First-principles data

Calculations on orthorhombic Fe7Ni5 intermetallic (space group Pmm2) with EAM (force field) (remark: without LO-TO splitting) yield a highest zone-center phonon frequency of 304 cm-1. Calculations on orthorhombic Ba3Mg6Pt3Ag2Au (space group Fmm2) with HSE06 hybrid DFT (remark: doubtful: the average over energy may be far from the value at the Fermi level itself, and can even change the other way) yield a density of states within about 0.4 eV of the Fermi level of 0.374 states/eV per atom. With r2SCAN meta-GGA, we obtain for InAlTe2 (space group R3m) a volume of 29 Å³/atom. With HSE06 hybrid DFT, we obtain for BaPbTi2O6 (space group Amm2) a calculated smallest direct gap of 3.711 eV. Calculations on tetragonal Pd5GeP (space group P4/mmm) with DFT (PBEsol) yield a density of states within about 0.2 eV of the Fermi level of 0.431 states/eV per atom, a shear modulus (Hill average) of 55.69 GPa, a Young's modulus (Hill average) of 152.2 GPa, an elastic constant C11 of 252.9 GPa, an elastic constant C12 of 188.7 GPa and an elastic constant C13 of 140.9 GPa. With rev-vdW-DF2, we obtain for VPt3Se6Te2 (space group P3m1) a net magnetic moment of 0.1 μB/atom. With DFT-LDA, we obtain for rhombohedral Mg5ZnSSe5 (space group R3) a bulk modulus of 56 GPa. With HSE06 hybrid DFT, we obtain for tetragonal Mg2SnSiN4 (space group I-42m) (uniaxial strain ε = +1% along [001]) a lattice constant a of 4.484 Å, a lattice constant c of 9.575 Å, a density of 4.337 g/cm³, a mean distance to the nearest neighbour of 1.880 Å, a shortest distance from N to its first shell of neighbours of 1.765 Å and a longest distance from N to its first shell of neighbours of 1.765 Å. With PET-OMat-S (machine-learned potential), we obtain for La2Zr2O7 (space group Fd-3m) (+1.2% biaxial strain in the (111) plane) an energy relative to the unstrained cell of 3.740 meV/atom and a mean in-plane stress, positive in tension of 3.352 GPa. Calculations on rhombohedral Pt4Ni3 intermetallic (space group R3) (FM ordering) with HSE06 hybrid DFT yield a calculated band gap of 0.0 eV. With PET-MAD-S 1.6+D3(BJ) (machine-learned potential), we obtain for rhombohedral CaSrSTe (space group R3m) a volume of 29 Å³/atom. With HSE06 hybrid DFT, we obtain for monoclinic La3Sn4Ge2 (lanthanum tin germanide) (space group C2/m) an elastic Debye temperature of 232.2 K. With HSE06 hybrid DFT, we obtain for trigonal TaW2Se4Te2 (space group P3m1) (remark: doubtful: it includes the strain energy of another functional's geometry) a formation energy of -0.5 eV/atom. Calculations on tetragonal MgScTi4Ni6 intermetallic (space group I4/mmm) (uniaxial strain ε = -1.6% along [110]) with r2SCAN meta-GGA yield a mean transverse strain of 0.597 %. With r2SCAN meta-GGA, we obtain for trigonal Ru2SiGe (space group P-3m1) a formation energy of -0.4 eV/atom. Calculations on monoclinic Cs2Hg2Se3 (cesium mercury selenide) (space group C2/m) with HLE17 yield a mean electron effective mass of 0.33 m_e.